DFT results

Formula  Case  Functional  Remark  I_IR per cell (E ⊥ surface) [km/mol]
amorphous SiO2 slab bearing 4.1 OH per square nanometer of surface  band of the scissor of CH2 bonded to C and Si (one mode per cell) at the reacting site after the step O-H* + O-Si(nPr)Cl2* → (O)2Si(nPr)Cl* + HCl (earlier: Si(nPr)Cl3 binds at O-H and loses Cl as HCl), simulation cell of 1.5 nm²  PBEsol  not checked against measurements; one small patch, and a learned potential made the glass; the product may have lower forms  4.1
β-Si3N4(0001) covered with NH2 (6.0 nm⁻²) and NH (6.0 nm⁻²)  band of the scissor of NH2 bonded to Si (2 modes per cell) at the reacting site after the step N-H* + Si(nPr)(OMe)3 → N-Si(nPr)(OMe)2* + MeOH, simulation cell of 1.5 nm²  r2SCAN+rVV10  not checked against measurements; the product may have lower forms  29
amorphous InGaZnO4 slab bearing 6.9 OH per square nanometer of surface  band of the bend of OH bonded to two Zn (mixed with the bend of OH bonded to Ga and In; the lower in wavenumber of 2 such; one mode per cell) at the reacting site after the step O-H* + AlMe3 → O-AlMe2* + CH4, simulation cell of 1.2 nm²  rev-vdW-DF2  not checked against measurements; one small patch, and a learned potential made the glass; the product may have lower forms  0.0
otherwise hydrogen-covered silicon (111) face  band of the rock of GeH3 bonded to Si (mixed with the motion of the slab's own bonds; 4 modes per cell) at the reacting site after the step Ge2H6(g) → GeH3* + GeH3* (at two neighbouring top atoms (bare Si and bare Si)), simulation cell of 1.2 nm²  rev-vdW-DF2  not checked against measurements; the product may have lower forms; less sure, as it couples to atoms that were held  0.0
clean Mo(110)  band of the bend of SiH bonded to three Mo (the lower in wavenumber of 2 such; one mode per cell) at the reacting site before the step SiH3* → SiH2* + H* (earlier: SiH4 dissociates at its bond to H), simulation cell of 1.1 nm²  PBEsol  not checked against measurements  1.4
O/Ru(0001) at θ = 1/4 ML, hcp hollow sites, (2×2)  band of the Ru-O stretch of O bonded to three Ru and Ti (the lower in wavenumber of 2 such; 2 modes per cell) at the reacting site after the step Ti(NMe2)4 → Ti(NMe2)3* + NMe2*, simulation cell of 1.0 nm²  rev-vdW-DF2  not checked against measurements; the product may have lower forms  0.2
clean Si0.25Ge0.75(001)-2×1  band of the wag of SiH2 bonded to C and Si (mixed with the rock of CH3 bonded to Si; Si-C stretch of CH3 bonded to Si; one mode per cell) at the reacting site after the step SiH3CH3(g) → SiH2CH3* + H* (at the two atoms of one dimer (bare Si and bare Si)), 2.5 nm² cell  rev-vdW-DF2  not checked against measurements; the product may have lower forms  6.5
HfO2(-111) (monoclinic, hydroxylated, terminal OH 2.3/nm², bridging OH 2.3/nm²)  band of the bend of OH bonded to two Hf (the highest in wavenumber of 5 such; one mode per cell) at the reacting site before the step O-H* + RuCp2 → O-Ru(C5H5)* + CpH, simulation cell of 1.3 nm²  r2SCAN+rVV10  not checked against measurements  0.4